LAK run on Ag₂CuNiAu₄Sn₄ (C2/m) (remark: doubtful: it includes the strain energy of another functional's geometry) finished: energy of mixing from AgCuAu2Sn2 and AgNiAu2Sn2 in the Cmcm structure = 2.977 meV/atom